Calculated properties

formula	symmetry	method	volume-normalised absorption cross-section of a small spherical particle in water over 400–700 nm [μm²/μm³]	volume-normalised absorption cross-section of a small spherical particle in water over 700–1350 nm [μm²/μm³]
Pd7ZnP2	I4/mmm	r2SCAN meta-GGA	18	4.8
Y2NiAuC	P4/mmm	r2SCAN meta-GGA	22	7.6
CoNi	R-3m	r2SCAN meta-GGA	12	3.5
Ti4ZnInO2	P-6m2	r2SCAN meta-GGA	18	4.7
Mn5PdS8	F-43m	r2SCAN meta-GGA	16	8.6
Ni4RhZn5	P4/mmm	r2SCAN meta-GGA	24	5.3
MgAu4Al	C2/m	r2SCAN meta-GGA	21	2.6
Mg4Ag5Al	P4/mmm	r2SCAN meta-GGA	11	4.4